DFT results

We ran r2SCAN on Ba4W3S7 (Fm-3m) and found that its ΔEf is -1.5 eV atom⁻¹.

When rhombohedral intermetallic ScHfCuAl₃ (R3m) is calculated with r2SCAN, the ΔEf is -0.5 eV atom⁻¹.